fluoborite (Mg3BO3F3), holes; r2SCAN with spin–orbit coupling (remark: The holes are so heavy that they may hop rather than move in bands, which the calculation assumes); Seebeck coefficient α for a doping density of 1e+18/cm³ at 600 K 921 μV/K; Seebeck coefficient α for a doping density of 1e+19/cm³ at 600 K 723 μV/K; Seebeck coefficient α for a doping density of 1e+20/cm³ at 600 K 525 μV/K; Seebeck coefficient α for a doping density of 1e+21/cm³ at 600 K 326 μV/K
Ag9GaS6 (P1), electrons; r2SCAN with spin–orbit coupling (remark: The undoped crystal's own electrons and holes change the coefficient by 10 μV/K or more up to 10¹⁸ per cm³ at 600 K and up to 10¹⁹ at 900 K, and the second set's often at heavier doping and lower temperature too. Those values hang on the gap, and on giving electrons and holes the same relaxation time. r2SCAN usually makes a gap too narrow. HSE06 gives these bands a gap of 0.89 eV); Seebeck coefficient α for a doping density of 1e+18/cm³ at 600 K -264 μV/K; Seebeck coefficient α for a doping density of 1e+19/cm³ at 600 K -149 μV/K; Seebeck coefficient α for a doping density of 1e+20/cm³ at 600 K -53 μV/K
TaLiO3 (No. 198), conduction electrons; r2SCAN with spin–orbit coupling; Seebeck coefficient α for a doping density of 1e+18/cm³ at 600 K -790 μV/K; Seebeck coefficient α for a doping density of 1e+19/cm³ at 600 K -591 μV/K; Seebeck coefficient α for a doping density of 1e+20/cm³ at 600 K -394 μV/K; Seebeck coefficient α for a doping density of 1e+21/cm³ at 600 K -201 μV/K
Au2BaGeSeS3 (No. 1), holes; HSE06 with spin–orbit coupling; Seebeck coefficient α for a doping density of 1e+18/cm³ at 600 K 507 μV/K; Seebeck coefficient α for a doping density of 1e+19/cm³ at 600 K 311 μV/K; Seebeck coefficient α for a doping density of 1e+20/cm³ at 600 K 132 μV/K
Sc2Pd2O7 (No. 227), holes; r2SCAN with spin–orbit coupling; Seebeck coefficient α for a doping density of 1e+18/cm³ at 600 K 815 μV/K; Seebeck coefficient α for a doping density of 1e+19/cm³ at 600 K 616 μV/K; Seebeck coefficient α for a doping density of 1e+20/cm³ at 600 K 418 μV/K; Seebeck coefficient α for a doping density of 1e+21/cm³ at 600 K 222 μV/K
In3ZnAsSe4 (No. 1), conduction electrons; r2SCAN with spin–orbit coupling; Seebeck coefficient α for a doping density of 1e+18/cm³ at 600 K -321 μV/K; Seebeck coefficient α for a doping density of 1e+19/cm³ at 600 K -145 μV/K; Seebeck coefficient α for a doping density of 1e+20/cm³ at 600 K -46 μV/K
NbCoSr2O6 (No. 225), conduction electrons; r2SCAN+U with spin–orbit coupling; Seebeck coefficient α for a doping density of 1e+18/cm³ at 600 K -719 μV/K; Seebeck coefficient α for a doping density of 1e+19/cm³ at 600 K -521 μV/K; Seebeck coefficient α for a doping density of 1e+20/cm³ at 600 K -323 μV/K; Seebeck coefficient α for a doping density of 1e+21/cm³ at 600 K -128 μV/K
MgB4 (No. 62), holes; r2SCAN with spin–orbit coupling (remark: The undoped crystal's own electrons and holes change the coefficient by 10 μV/K or more up to 10¹⁸ per cm³ at 600 K and up to 10¹⁹ at 900 K, and the second set's often at heavier doping and lower temperature too. Those values hang on the gap, and on giving electrons and holes the same relaxation time. r2SCAN usually makes a gap too narrow. HSE06 gives these bands a gap of 0.67 eV); Seebeck coefficient α for a doping density of 1e+18/cm³ at 600 K 263 μV/K; Seebeck coefficient α for a doping density of 1e+19/cm³ at 600 K 251 μV/K; Seebeck coefficient α for a doping density of 1e+20/cm³ at 600 K 92 μV/K
CdMg2O3 (No. 9), conduction electrons; HSE06 with spin–orbit coupling; Seebeck coefficient α for a doping density of 1e+18/cm³ at 600 K -442 μV/K; Seebeck coefficient α for a doping density of 1e+19/cm³ at 600 K -249 μV/K; Seebeck coefficient α for a doping density of 1e+20/cm³ at 600 K -91 μV/K
Mg4BaSi3 (No. 123), holes; r2SCAN with spin–orbit coupling (remark: The undoped crystal's own electrons and holes change the coefficient by 10 μV/K or more up to 10²¹ per cm³ at 300 K, up to 10²¹ at 600 K and up to 10²¹ at 900 K, and the second set's often at heavier doping and lower temperature too. Those values hang on the overlap, and on giving electrons and holes the same relaxation time. r2SCAN can close a real gap. HSE06 gives these bands no gap); Seebeck coefficient α for a doping density of 1e+18/cm³ at 600 K 41 μV/K; Seebeck coefficient α for a doping density of 1e+19/cm³ at 600 K 42 μV/K; Seebeck coefficient α for a doping density of 1e+20/cm³ at 600 K 52 μV/K; Seebeck coefficient α for a doping density of 1e+21/cm³ at 600 K 78 μV/K
AuCu3S2 (No. 1), conduction electrons; HSE06 with spin–orbit coupling; Seebeck coefficient α for a doping density of 1e+18/cm³ at 600 K -540 μV/K; Seebeck coefficient α for a doping density of 1e+19/cm³ at 600 K -345 μV/K; Seebeck coefficient α for a doping density of 1e+20/cm³ at 600 K -169 μV/K; Seebeck coefficient α for a doping density of 1e+21/cm³ at 600 K -49 μV/K
AlZnSbTe (No. 160), conduction electrons; r2SCAN with spin–orbit coupling; Seebeck coefficient α for a doping density of 1e+18/cm³ at 600 K -452 μV/K; Seebeck coefficient α for a doping density of 1e+19/cm³ at 600 K -287 μV/K; Seebeck coefficient α for a doping density of 1e+20/cm³ at 600 K -206 μV/K; Seebeck coefficient α for a doping density of 1e+21/cm³ at 600 K -107 μV/K
In2S3 (No. 36), holes; HSE06 with spin–orbit coupling; Seebeck coefficient α for a doping density of 1e+18/cm³ at 600 K 754 μV/K; Seebeck coefficient α for a doping density of 1e+19/cm³ at 600 K 556 μV/K; Seebeck coefficient α for a doping density of 1e+20/cm³ at 600 K 358 μV/K; Seebeck coefficient α for a doping density of 1e+21/cm³ at 600 K 166 μV/K
PbInRh3S2 (No. 166), conduction electrons; r2SCAN with spin–orbit coupling (remark: The undoped crystal's own electrons and holes change the coefficient by 10 μV/K or more up to 10²¹ per cm³ at 300 K, up to 10²¹ at 600 K and up to 10²¹ at 900 K, and the second set's often at heavier doping and lower temperature too. Those values hang on the overlap, and on giving electrons and holes the same relaxation time. r2SCAN can close a real gap. HSE06 gives these bands no gap); Seebeck coefficient α for a doping density of 1e+18/cm³ at 600 K -12 μV/K; Seebeck coefficient α for a doping density of 1e+19/cm³ at 600 K -12 μV/K; Seebeck coefficient α for a doping density of 1e+20/cm³ at 600 K -14 μV/K; Seebeck coefficient α for a doping density of 1e+21/cm³ at 600 K -25 μV/K
Sr2WN3 (P-1), holes; r2SCAN with spin–orbit coupling (remark: The undoped crystal's own electrons and holes change the coefficient by 10 μV/K or more up to 10¹⁹ per cm³ at 900 K, and the second set's often at heavier doping and lower temperature too. Those values, of which some even have their sign reversed, hang on the gap, and on giving electrons and holes the same relaxation time. r2SCAN usually makes a gap too narrow. HSE06 gives these bands a gap of 1.71 eV); Seebeck coefficient α for a doping density of 1e+18/cm³ at 600 K 769 μV/K; Seebeck coefficient α for a doping density of 1e+19/cm³ at 600 K 571 μV/K; Seebeck coefficient α for a doping density of 1e+20/cm³ at 600 K 372 μV/K; Seebeck coefficient α for a doping density of 1e+21/cm³ at 600 K 170 μV/K
K2HfF6 (C2/c), holes; HSE06 with spin–orbit coupling (remark: The holes are so heavy that they may hop rather than move in bands, which the calculation assumes); Seebeck coefficient α for a doping density of 1e+18/cm³ at 600 K 821 μV/K; Seebeck coefficient α for a doping density of 1e+19/cm³ at 600 K 622 μV/K; Seebeck coefficient α for a doping density of 1e+20/cm³ at 600 K 424 μV/K; Seebeck coefficient α for a doping density of 1e+21/cm³ at 600 K 221 μV/K